Relaxed structures from a DFT study of these cases:
- HfCl4 adsorbed on a full inhibitor layer of octylphosphonic acid (bound by OctPO3H2 + NH2* → PC8H18O3* + NH3; 4.3 per nm²) on amorphous Si3N4 with 4.3 NH2 and 4.3 NH per nm²
- the reaction [C8H17O3P]H* + HfCl4 → [C8H17O3P]HfCl3* + HCl at a full inhibitor layer of octylphosphonic acid (bound by OctPO3H2 + NH2* → PC8H18O3* + NH3; 4.3 per nm²) on amorphous Si3N4 with 4.3 NH2 and 4.3 NH per nm²
- the reaction N-H* + HfCl4 → N-HfCl3* + HCl at a full inhibitor layer of octylphosphonic acid (bound by OctPO3H2 + NH2* → PC8H18O3* + NH3; 4.3 per nm²) on amorphous Si3N4 with 4.3 NH2 and 4.3 NH per nm²
- HfCl4 adsorbed on a full inhibitor layer of octylphosphonic acid (bound by OctPO3H2 + NH2* → PC8H18O3* + NH3; 4.3 per nm²), less one molecule per cell, on amorphous Si3N4 with 4.3 NH2 and 4.3 NH per nm²
- the reaction [C8H17O3P]H* + HfCl4 → [C8H17O3P]HfCl3* + HCl at a full inhibitor layer of octylphosphonic acid (bound by OctPO3H2 + NH2* → PC8H18O3* + NH3; 4.3 per nm²), less one molecule per cell, on amorphous Si3N4 with 4.3 NH2 and 4.3 NH per nm²
- the reaction N-H* + HfCl4 → N-HfCl3* + HCl at a full inhibitor layer of octylphosphonic acid (bound by OctPO3H2 + NH2* → PC8H18O3* + NH3; 4.3 per nm²), less one molecule per cell, on amorphous Si3N4 with 4.3 NH2 and 4.3 NH per nm²

They can include metastable forms and reference structures, such as a clean host or a free molecule. Learned potentials proposed many of the starting structures, and made any amorphous part.

A slab (C40Cl4H108HfN41O15P5Si31), relaxed in r2SCAN+rVV10 with the first 39 atoms held:
245
Lattice="10.7284 0 0 0.5929 10.8538 0 0 0 35" pbc="T T F"
H 2.188 4.547 6
H 5.754 2.33 6.18
H 10.494 4.261 6.169
H 3.997 7.335 6.398
H 6.981 8.052 6.418
H 3.483 2.948 6.589
H 6.258 10.457 6.727
H 5.228 4.859 6.786
Si 1.007 4.577 6.898
H 1.956 8.568 7.009
H 10.335 1.802 7.178
N 3.734 6.919 7.282
Si 5.192 1.868 7.478
N 3.711 2.662 7.536
N 8.811 6.255 7.483
H 2.967 10.382 7.474
N 5.474 0.144 7.553
H 8.732 0.884 7.606
H 11.187 8.916 7.608
N 0.959 6.191 7.706
Si 7.428 7.49 7.714
N 8.138 0.096 7.828
Si 4.791 5.75 7.882
Si 2.231 7.385 7.867
N 10.335 8.554 8.019
N 1.193 3.546 8.275
Si 10.277 6.88 8.401
N 3.258 10.443 8.433
Si 10.619 2.415 8.501
N 6.178 6.616 8.522
Si 6.697 0.455 8.707
N 6.376 2.136 8.839
Si 2.889 3.427 8.774
Si 9.291 9.658 8.783
Si 8.696 4.95 8.914
N 7.897 8.588 8.904
N 9.094 3.269 8.985
N 3.942 4.813 9.137
N 2.371 7.853 9.543
Si 2.261 0.794 9.619
N 0.54 1.149 9.563
Si 3.487 9.255 9.622
N 9.794 5.965 9.794
Si 7.483 3.039 9.865
N 7.275 4.749 9.891
N 3.077 2.261 10.001
N 4.98 8.646 10.024
Si 6.637 8.919 10.035
Si 6.418 6.204 10.217
N 7.099 10.531 10.332
N 9.632 10.553 10.307
Si 3.94 5.066 10.833
N 3.392 10.534 10.808
Si 10.499 0.317 10.893
Si 1.976 7.029 11.071
N 7.019 7.6 11.107
N 2.294 5.317 11.227
N 5.001 6.286 11.21
N 7.751 2.529 11.527
Si 10.015 5.756 11.465
Si 8.409 10.349 11.499
Si 3.657 2.455 11.631
Si 4.712 7.927 11.631
N 0.928 9.714 11.598
N 4.656 3.791 11.675
N 0.391 7.061 11.723
N 10.515 4.139 11.856
N 4.747 1.241 12.143
N 3.019 7.965 12.118
Si 4.386 10.701 12.245
N 10.467 1.384 12.28
Si 9.423 2.791 12.322
Si 10.612 8.57 12.316
N 8.963 8.869 12.33
Si 1.45 4.265 12.351
N 8.732 6.067 12.546
Si 7.913 7.535 12.541
Si 6.426 1.74 12.589
N 2.193 2.712 12.568
H 4.776 4.153 12.637
N 5.235 9.258 12.63
Si 2.186 9.375 12.703
N 7.376 0.367 12.872
Si 1.276 1.402 13.227
H 8.451 5.39 13.25
N 2.905 10.825 13.264
H 5.337 9.107 13.634
O 1.519 5.06 13.815
N 0.891 8.687 13.841
H 7.935 10.763 13.773
O 9.124 3.133 13.877
O 7.098 7.624 13.947
O 6.149 2.473 14.036
O 4.08 5.191 14.004
H 1.107 7.797 14.282
H 0.658 9.383 14.622
O 0.843 1.658 14.795
P 2.813 5.149 14.771
O 3.85 1.878 14.978
O 7.575 4.609 14.955
H 2.914 7.46 15.188
P 5.349 1.807 15.276
P 8.753 3.637 15.328
H 3.156 3.095 15.419
H 10.109 5.606 15.37
O 5.841 0.393 15.455
P 6.915 7.919 15.498
O 5.682 8.878 15.546
H 7.253 5.349 15.567
H 8.444 9.776 15.565
H 5.924 9.9 15.558
H 3.033 0.756 15.666
O 2.671 3.949 15.756
C 2.572 6.607 15.784
O 11.265 10.364 15.868
P 0.9 0.638 16.037
H 0.26 4.203 15.979
C 10.024 4.714 16.001
H 1.516 6.743 16.036
H 9.222 8.258 16.026
O 2.377 0.132 16.124
C 8.308 8.851 16.13
O 8.51 2.496 16.224
O 6.709 6.642 16.229
H 5.394 3.884 16.357
C 5.62 2.864 16.689
H 4.448 6.261 16.771
H 6.673 2.82 16.956
C 3.422 6.524 17.051
H 1.103 2.626 17.243
H 3.798 8.638 17.215
C 9.626 5.078 17.442
C 0.646 1.659 17.483
H 8.607 5.484 17.462
H 10.549 7.028 17.535
H 8.199 0.334 17.593
H 10.301 1.821 17.613
H 3.684 2.44 17.562
C 8.02 9.179 17.608
H 3.049 5.707 17.677
H 6.975 9.496 17.709
C 4.73 2.486 17.877
C 3.457 7.818 17.853
H 9.604 4.16 18.038
H 0.867 5.711 18.049
C 10.565 6.083 18.097
H 9.955 9.986 18.116
H 4.994 1.485 18.241
H 2.449 8.084 18.193
H 8.117 8.261 18.199
C 8.901 10.276 18.191
H 2.339 0.755 18.465
H 4.774 4.513 18.571
C 1.327 1.077 18.725
H 5.383 7.356 18.652
C 4.861 3.51 19.003
C 4.398 7.652 19.037
H 0.804 0.174 19.058
H 7.021 3.407 19.139
H 4.864 9.741 19.321
H 1.87 3.011 19.479
C 10.202 6.368 19.549
H 9.139 6.641 19.613
H 10.923 8.395 19.586
C 8.525 10.537 19.645
H 4.02 3.401 19.695
H 4.056 6.811 19.657
H 7.472 10.849 19.696
C 6.151 3.43 19.808
H 8.713 1.687 19.859
C 1.422 2.085 19.865
C 4.56 8.876 19.925
H 10.313 5.447 20.137
H 1.378 7.209 20.106
H 9.852 0.413 20.248
H 0.424 2.356 20.226
H 6.413 5.528 20.182
C 11.043 7.475 20.173
H 8.584 9.592 20.203
C 8.803 0.711 20.354
H 6.168 2.486 20.369
H 3.593 9.143 20.372
H 3.246 1.239 20.612
H 6.569 8.464 20.568
C 6.28 4.608 20.766
C 2.271 1.552 21.011
C 5.583 8.617 21.025
H 8.349 4.255 21.235
H 5.335 4.735 21.312
H 1.811 0.638 21.411
H 5.338 7.67 21.517
C 10.682 7.748 21.624
H 6.015 10.642 21.613
H 2.964 3.453 21.744
H 9.605 7.948 21.699
H 11.209 9.827 21.679
C 8.476 0.839 21.836
C 7.414 4.472 21.769
H 7.477 1.277 21.96
H 7.886 6.551 21.98
C 2.498 2.544 22.144
H 1.789 8.757 22.127
C 5.676 9.709 22.078
H 9.603 2.641 22.191
H 10.86 6.844 22.219
C 0.71 8.916 22.24
H 9.005 10.688 22.271
H 7.224 3.605 22.415
H 4.674 9.916 22.473
H 10.472 1.165 22.551
C 9.49 1.646 22.635
H 1.534 2.858 22.565
C 7.602 5.715 22.628
Cl 3.231 6.355 22.727
H 4.332 1.64 22.806
H 7.605 9.089 22.844
H 6.638 5.994 23.069
C 3.378 1.963 23.243
C 6.607 9.331 23.221
H 9.588 5.188 23.33
H 2.908 1.053 23.641
C 8.633 5.537 23.734
H 6.245 8.441 23.744
C 11.088 9.112 23.707
H 10.014 9.271 23.834
H 4.16 3.809 23.995
H 6.707 10.133 23.955
C 9.11 1.778 24.103
H 0.881 9.963 24.148
H 8.146 2.282 24.213
H 8.82 6.472 24.268
H 0.612 8.222 24.294
C 3.664 2.916 24.395
H 8.299 4.796 24.465
H 9.023 0.797 24.575
H 9.849 2.356 24.663
H 2.715 3.251 24.833
Hf 3.447 6.811 24.977
H 5.505 1.981 25.05
Cl 3.571 9.083 25.328
C 4.54 2.283 25.467
Cl 5.401 5.923 25.812
H 4.065 1.389 25.878
Cl 1.619 5.949 26.081
H 4.734 2.969 26.294

A slab (C40Cl4H108HfN41O15P5Si31), relaxed in r2SCAN+rVV10 with the first 39 atoms held:
245
Lattice="10.7284 0 0 0.5929 10.8538 0 0 0 35" pbc="T T F"
H 2.188 4.547 6
H 5.754 2.33 6.18
H 10.494 4.261 6.169
H 3.997 7.335 6.398
H 6.981 8.052 6.418
H 3.483 2.948 6.589
H 6.258 10.457 6.727
H 5.228 4.859 6.786
Si 1.007 4.577 6.898
H 1.956 8.568 7.009
H 10.335 1.802 7.178
N 3.734 6.919 7.282
Si 5.192 1.868 7.478
N 3.711 2.662 7.536
N 8.811 6.255 7.483
H 2.967 10.382 7.474
N 5.474 0.144 7.553
H 8.732 0.884 7.606
H 11.187 8.916 7.608
N 0.959 6.191 7.706
Si 7.428 7.49 7.714
N 8.138 0.096 7.828
Si 4.791 5.75 7.882
Si 2.231 7.385 7.867
N 10.335 8.554 8.019
N 1.193 3.546 8.275
Si 10.277 6.88 8.401
N 3.258 10.443 8.433
Si 10.619 2.415 8.501
N 6.178 6.616 8.522
Si 6.697 0.455 8.707
N 6.376 2.136 8.839
Si 2.889 3.427 8.774
Si 9.291 9.658 8.783
Si 8.696 4.95 8.914
N 7.897 8.588 8.904
N 9.094 3.269 8.985
N 3.942 4.813 9.137
N 2.371 7.853 9.543
Si 2.259 0.793 9.619
N 0.539 1.147 9.561
Si 3.486 9.254 9.621
N 9.795 5.966 9.794
Si 7.482 3.039 9.865
N 7.275 4.749 9.891
N 3.08 2.258 9.998
N 4.98 8.645 10.023
Si 6.637 8.919 10.034
Si 6.418 6.204 10.217
N 7.098 10.53 10.332
N 9.631 10.553 10.306
Si 3.941 5.066 10.833
N 3.389 10.533 10.81
Si 10.497 0.318 10.892
Si 1.976 7.028 11.071
N 7.019 7.6 11.106
N 2.294 5.317 11.227
N 5 6.287 11.21
N 7.75 2.529 11.528
Si 10.016 5.757 11.465
Si 8.409 10.349 11.499
Si 3.657 2.454 11.629
Si 4.712 7.928 11.631
N 0.927 9.714 11.595
N 4.657 3.789 11.672
N 0.391 7.062 11.724
N 10.515 4.138 11.851
N 4.746 1.241 12.141
N 3.019 7.965 12.118
Si 4.385 10.702 12.245
N 10.465 1.385 12.279
Si 9.422 2.793 12.321
Si 1.449 4.263 12.347
Si 10.613 8.57 12.318
N 8.964 8.869 12.328
N 8.734 6.069 12.546
Si 7.913 7.537 12.539
Si 6.425 1.738 12.589
N 2.193 2.71 12.565
H 4.777 4.149 12.634
N 5.233 9.259 12.63
Si 2.187 9.378 12.699
N 7.374 0.365 12.872
Si 1.274 1.401 13.225
H 8.437 5.387 13.238
N 2.905 10.825 13.266
H 5.336 9.109 13.634
O 1.519 5.054 13.813
N 0.889 8.69 13.84
H 7.945 10.767 13.776
O 9.124 3.144 13.875
O 7.095 7.628 13.944
O 6.146 2.47 14.036
O 4.08 5.171 14.003
H 1.104 7.801 14.284
H 0.653 9.385 14.617
O 0.835 1.661 14.788
P 2.813 5.137 14.769
O 7.56 4.617 14.936
O 3.853 1.87 14.99
H 2.917 7.446 15.168
P 5.353 1.812 15.284
P 8.744 3.657 15.321
H 3.153 3.086 15.426
H 10.075 5.644 15.363
O 5.855 0.402 15.479
H 7.23 5.354 15.548
P 6.906 7.917 15.495
O 5.688 8.893 15.542
H 8.454 9.758 15.609
H 5.94 9.917 15.562
H 3.021 0.771 15.69
O 2.664 3.941 15.758
C 2.574 6.599 15.772
O 11.253 10.373 15.868
P 0.88 0.654 16.041
H 0.244 4.251 15.967
C 10.003 4.75 15.993
H 1.517 6.738 16.019
H 9.216 8.22 16.034
C 8.307 8.819 16.149
O 2.358 0.156 16.152
O 8.507 2.518 16.221
O 6.677 6.637 16.214
H 5.39 3.904 16.327
C 5.627 2.893 16.677
H 4.446 6.28 16.781
H 6.682 2.86 16.932
C 3.416 6.537 17.046
H 1.027 2.677 17.179
H 3.786 8.651 17.165
C 9.613 5.108 17.44
C 0.596 1.708 17.457
H 8.602 5.535 17.465
H 10.248 1.848 17.575
H 3.705 2.501 17.595
H 10.576 7.039 17.56
C 8.016 9.107 17.633
H 8.286 0.221 17.72
H 3.043 5.729 17.683
H 6.989 9.478 17.73
C 3.421 7.85 17.813
C 4.758 2.539 17.885
H 9.573 4.184 18.025
H 0.874 5.687 18.015
C 10.582 6.081 18.099
H 2.397 8.125 18.097
H 8.052 8.164 18.189
H 9.988 9.796 18.176
H 5.019 1.54 18.258
C 8.948 10.128 18.27
H 2.315 0.918 18.486
H 4.853 4.575 18.55
C 1.29 1.21 18.725
H 5.308 7.442 18.739
C 4.929 3.576 18.994
C 4.3 7.746 19.049
H 0.8 0.306 19.1
H 7.092 3.461 19.101
H 4.81 9.829 19.238
H 1.717 3.213 19.357
C 10.278 6.343 19.57
H 11.15 8.308 19.631
H 4.098 3.495 19.701
H 9.24 6.687 19.679
H 3.93 6.937 19.696
C 8.588 10.335 19.737
C 1.335 2.285 19.806
C 6.231 3.487 19.78
H 7.547 10.681 19.807
C 4.386 9.029 19.86
H 8.857 1.44 19.982
H 10.345 5.399 20.126
H 1.532 7.018 20.051
H 3.376 9.363 20.133
H 0.325 2.513 20.168
H 6.508 5.583 20.16
C 0.499 7.364 20.186
H 6.254 2.541 20.341
H 8.617 9.366 20.255
H 9.94 0.117 20.378
C 8.902 0.458 20.47
H 3.211 1.584 20.548
C 6.368 4.662 20.741
H 6.236 8.534 20.84
C 2.241 1.89 20.962
C 5.224 8.858 21.118
H 8.441 4.337 21.233
H 5.421 4.793 21.282
H 5.151 0.077 21.37
H 1.84 0.998 21.459
H 2.707 3.931 21.467
C 10.987 7.635 21.665
H 4.807 8.042 21.724
H 1.156 9.586 21.667
C 7.492 4.522 21.754
H 9.958 7.99 21.814
C 8.567 0.602 21.948
C 2.473 2.993 21.989
H 7.954 6.599 22.04
C 5.312 10.117 21.965
H 7.554 1.011 22.06
H 2.257 8.294 22.102
H 11.066 6.696 22.228
C 1.231 8.655 22.244
H 4.303 10.444 22.236
H 9.607 2.459 22.256
H 4.515 2.447 22.352
H 7.311 3.634 22.374
H 9.134 10.458 22.406
H 10.555 1.033 22.632
H 1.55 3.181 22.552
C 9.552 1.468 22.721
C 7.637 5.746 22.652
C 3.612 2.658 22.943
H 7.145 9.558 22.993
H 6.654 6.015 23.056
C 6.139 9.915 23.222
H 4.149 4.684 23.421
H 9.587 5.192 23.428
H 3.381 1.728 23.478
C 0.989 8.943 23.72
C 8.616 5.533 23.798
H 5.667 9.136 23.836
H 6.232 10.831 23.81
H 10.695 9.294 23.888
C 3.934 3.749 23.954
H 1.67 9.708 24.097
C 9.183 1.608 24.191
H 6.01 3.201 24.229
H 8.191 2.052 24.305
H 1.13 8.042 24.322
H 8.78 6.451 24.366
H 8.244 4.772 24.489
H 3.053 3.948 24.574
H 9.163 0.634 24.685
H 9.893 2.24 24.728
C 5.118 3.376 24.837
H 4.915 2.458 25.394
Cl 4.714 7.041 25.383
H 5.356 4.159 25.557
Cl 4.011 10.744 26.018
Cl 7.627 9.377 26.293
Hf 5.369 8.944 26.517
Cl 5.014 8.503 28.743

A slab (C40Cl4H108HfN41O15P5Si31), relaxed in r2SCAN+rVV10 with the first 39 atoms held:
245
Lattice="10.7284 0 0 0.5929 10.8538 0 0 0 35" pbc="T T F"
H 2.188 4.547 6
H 5.754 2.33 6.18
H 10.494 4.261 6.169
H 3.997 7.335 6.398
H 6.981 8.052 6.418
H 3.483 2.948 6.589
H 6.258 10.457 6.727
H 5.228 4.859 6.786
Si 1.007 4.577 6.898
H 1.956 8.568 7.009
H 10.335 1.802 7.178
N 3.734 6.919 7.282
Si 5.192 1.868 7.478
N 3.711 2.662 7.536
N 8.811 6.255 7.483
H 2.967 10.382 7.474
N 5.474 0.144 7.553
H 8.732 0.884 7.606
H 11.187 8.916 7.608
N 0.959 6.191 7.706
Si 7.428 7.49 7.714
N 8.138 0.096 7.828
Si 4.791 5.75 7.882
Si 2.231 7.385 7.867
N 10.335 8.554 8.019
N 1.193 3.546 8.275
Si 10.277 6.88 8.401
N 3.258 10.443 8.433
Si 10.619 2.415 8.501
N 6.178 6.616 8.522
Si 6.697 0.455 8.707
N 6.376 2.136 8.839
Si 2.889 3.427 8.774
Si 9.291 9.658 8.783
Si 8.696 4.95 8.914
N 7.897 8.588 8.904
N 9.094 3.269 8.985
N 3.942 4.813 9.137
N 2.371 7.853 9.543
Si 2.26 0.794 9.619
N 0.54 1.147 9.563
Si 3.486 9.254 9.621
N 9.795 5.964 9.794
Si 7.483 3.039 9.863
N 7.275 4.749 9.891
N 3.075 2.262 10.001
N 4.98 8.646 10.022
Si 6.637 8.919 10.035
Si 6.419 6.203 10.216
N 7.099 10.53 10.332
N 9.632 10.551 10.308
Si 3.94 5.066 10.832
N 3.391 10.534 10.808
Si 10.499 0.316 10.893
Si 1.976 7.029 11.073
N 7.02 7.6 11.106
N 2.294 5.317 11.231
N 5.001 6.286 11.21
N 7.753 2.528 11.525
Si 10.015 5.756 11.466
Si 8.409 10.35 11.501
Si 3.657 2.454 11.63
Si 4.713 7.927 11.629
N 0.927 9.714 11.602
N 4.656 3.791 11.674
N 0.39 7.061 11.725
N 10.515 4.138 11.858
N 4.748 1.241 12.139
N 3.021 7.964 12.119
Si 4.387 10.702 12.243
N 10.467 1.385 12.279
Si 9.421 2.791 12.32
Si 10.612 8.569 12.321
N 8.962 8.87 12.335
Si 1.45 4.264 12.353
N 8.732 6.068 12.547
Si 7.911 7.536 12.54
Si 6.427 1.743 12.585
N 2.193 2.709 12.566
H 4.776 4.15 12.637
N 5.236 9.259 12.626
Si 2.188 9.374 12.705
N 7.376 0.371 12.872
Si 1.275 1.4 13.225
H 8.445 5.39 13.247
N 2.907 10.823 13.265
H 5.331 9.106 13.631
O 1.522 5.052 13.823
N 0.893 8.683 13.845
H 7.922 10.765 13.772
O 9.113 3.132 13.875
O 7.092 7.621 13.947
O 6.145 2.486 14.028
O 4.08 5.165 14.022
H 1.111 7.792 14.283
H 0.659 9.377 14.627
O 0.837 1.652 14.792
P 2.812 5.129 14.785
O 3.85 1.875 14.966
O 7.565 4.614 14.951
H 2.919 7.441 15.206
P 5.35 1.816 15.266
P 8.738 3.637 15.323
O 5.847 0.403 15.442
H 3.149 3.075 15.428
H 10.115 5.593 15.361
P 6.895 7.916 15.493
O 5.663 8.882 15.53
H 5.911 9.898 15.546
H 7.229 5.347 15.565
H 8.43 9.766 15.565
H 3.029 0.758 15.661
O 2.66 3.928 15.769
C 2.573 6.587 15.8
O 11.265 10.36 15.872
P 0.895 0.639 16.038
H 0.248 4.185 15.989
C 10.017 4.706 15.997
H 1.516 6.725 16.046
O 2.375 0.142 16.134
H 9.193 8.254 16.072
C 8.278 8.85 16.142
O 8.483 2.499 16.219
O 6.676 6.641 16.223
H 5.213 3.851 16.447
C 5.587 2.854 16.706
H 4.445 6.253 16.807
H 6.646 2.924 16.937
C 3.414 6.504 17.075
H 1.153 2.609 17.255
H 3.774 8.62 17.256
C 9.604 5.085 17.43
H 8.593 5.511 17.428
H 8.126 0.363 17.539
C 0.626 1.671 17.47
H 10.287 1.893 17.542
H 10.568 7.016 17.536
H 3.806 1.96 17.573
C 7.952 9.208 17.606
H 3.039 5.682 17.692
H 6.902 9.515 17.675
C 4.813 2.253 17.885
C 3.42 7.794 17.881
H 9.549 4.17 18.03
H 0.838 5.683 18.105
C 10.542 6.077 18.106
H 5.319 1.331 18.199
H 2.398 8.053 18.192
H 8.046 8.305 18.221
H 9.863 10.042 18.16
C 8.806 10.331 18.178
H 2.203 0.672 18.561
C 1.198 1.058 18.753
H 4.028 4.033 18.807
H 5.323 7.352 18.757
H 6.403 4.51 18.971
H 0.597 0.196 19.061
C 4.683 3.195 19.077
C 4.319 7.64 19.099
H 4.757 9.734 19.384
H 1.854 2.947 19.529
C 10.112 6.382 19.536
H 9.049 6.656 19.536
H 6.724 0.124 19.594
C 5.986 3.749 19.643
H 10.837 8.407 19.578
C 8.368 10.656 19.601
H 8.633 1.782 19.697
H 6.733 2.948 19.705
H 3.958 6.8 19.709
C 1.276 2.082 19.879
H 4.167 2.65 19.876
C 4.425 8.874 19.982
H 0.275 2.461 20.119
H 10.186 5.469 20.142
H 1.246 7.234 20.223
C 10.91 7.501 20.195
H 8.394 9.74 20.208
H 9.663 0.512 20.318
C 8.624 0.859 20.292
H 3.431 9.137 20.371
H 6.392 8.455 20.747
H 2.89 1.057 20.86
C 5.761 4.342 21.03
H 4.959 5.09 20.977
C 1.929 1.514 21.132
H 7.313 5.839 21.088
C 5.385 8.647 21.143
H 1.316 0.693 21.525
H 7.821 4.254 21.646
C 10.424 7.81 21.604
H 9.342 7.999 21.574
H 10.953 9.888 21.617
H 5.794 10.701 21.639
C 8.165 1.148 21.716
H 7.219 1.707 21.698
H 5.383 3.547 21.69
C 6.989 4.969 21.674
H 5.091 7.729 21.668
H 2.824 3.335 21.843
H 9.443 2.851 22.065
C 5.444 9.791 22.143
H 7.94 0.198 22.215
C 2.161 2.549 22.225
H 10.556 6.924 22.237
C 11.116 9.006 22.245
H 1.471 8.84 22.255
H 1.213 3.045 22.473
H 4.431 10.009 22.5
H 10.119 1.321 22.581
C 9.19 1.902 22.554
Cl 2.829 6.304 22.806
H 7.357 9.224 22.982
C 6.733 5.39 23.116
H 5.932 6.139 23.13
H 3.697 1.424 23.225
H 8.317 6.854 23.33
C 6.35 9.477 23.325
C 2.763 1.94 23.484
H 6.343 4.529 23.674
C 10.615 9.286 23.656
H 9.544 9.502 23.656
H 8.781 5.22 23.806
C 7.962 5.945 23.82
H 2.088 1.164 23.87
H 5.979 8.616 23.888
C 8.71 2.162 23.975
H 7.797 2.763 23.977
H 6.432 10.318 24.018
H 11.128 10.136 24.11
H 3.756 3.696 24.207
H 10.761 8.42 24.309
H 8.487 1.22 24.485
H 9.46 2.693 24.567
C 3.051 2.947 24.59
H 2.124 3.482 24.839
H 7.751 6.191 24.864
Hf 2.919 6.86 25.044
Cl 3.122 9.145 25.228
H 4.56 1.779 25.612
C 3.623 2.294 25.84
Cl 4.755 5.94 26.082
Cl 0.995 6.156 26.098
H 2.929 1.552 26.242
H 3.826 3.025 26.625
